Computed values

Crystal & Space group & Method & Formation energy from the elements [eV atom⁻¹] \\
\hline
K$_{2}$SrF$_{6}$ & P-1, triclinic & r2SCAN & -2.7 \\